Ca3Sn2Se5 (space group I4/mmm), (110) surface by r²SCAN+rVV10 -> γ_surf 0.5 J/m²